We ran PBEsol on BeHg4STe4 (space group Imm2) and found that its formation energy is -0.17 eV/atom.

When TlSbF4 (space group C2) (+2% biaxial strain in the (001) plane) is calculated with r2SCAN, the lowest optical phonon at the zone centre (negative if imaginary) is 42.49 cm⁻¹.

We ran rVV10 on As4Se3Te3 (space group Cm) (-3% biaxial strain parallel to (100), zero out-of-plane strain) and found that its lowest optical phonon at the zone centre (negative if imaginary) is 36.41 cm⁻¹.

We ran PET-OMat-S (machine-learned potential) on Nb2RuAg (space group P4/mmm) (remark: without LO-TO splitting) and found that its highest zone-center phonon is 239 cm-1.

When VRh (space group Cmmm) (+1.6% [001] uniaxial strain, lateral dimensions fixed) is calculated with LDA, the density of states within about 0.2 eV of the Fermi level is 0.829 states/eV per atom, the mean Fermi velocity is 2.691 10⁵ m/s, the energy relative to the unstrained cell is 4.134 meV/atom and the uniaxial stress, positive in tension is 6.747 GPa.

We ran PBEsol on Sc4InN5 (space group I4/m) and found that its electron effective mass is 0.56 m_e.

We ran PET-OMat-S (machine-learned potential) on SrRu2GeP (space group I4mm) and found that its lowest optical phonon at the zone centre (negative if imaginary) is 111.1 cm⁻¹.

We ran PET-MAD-S 1.6 (machine-learned potential) on Hg2Zn4S5Se (space group R3m) and found that its lowest optical phonon at the zone centre (negative if imaginary) is 20.56 cm⁻¹.